Calculated properties

HISS gives O vacancy in the vicinity of the a-Al2O3/a-ZrO2 interface (2.0 Å from interface 1 in a-ZrO2, coordinated by 3 Zr) (remark: one site in one model; the glass itself may hold the carrier; not converged with the cell's size; the same calculation in HSE06 missed its lab check) a Fermi level above the amorphous ZrO2 VBM at which charge states 0 and -1 have equal formation energy of 5.27 eV and a Fermi level above the amorphous ZrO2 VBM at which charge states -1 and -2 have equal formation energy of 5.49 eV.